Calculated properties

[HSE06 on r2SCAN geometries] amorphous InGaZnO4 of low density (5.24 g/cm³), In atom (neighbours O at 2.03, 2.06, 2.07 and 2.08 Å; nearest metal In at 3.36 Å; 5.95 Å from the defect) at an O vacancy holding one H (charge 0; as H on metal; the missing O was bonded to 2 Ga and 1 Zn; nearest metals Ga at 1.8 Å, Ga at 1.8 Å, In at 3.0 Å, Zn at 3.1 Å and Zn at 4.0 Å) (remark: a learned potential made the glass; this form is never the stable one in HSE06): s-channel spin population in the atom's projector augmented-wave sphere = 0.001 electrons, atomic p spin population (PAW sphere) = 0.001 electrons, d-orbital spin population in the atom's PAW sphere = 0.000 electrons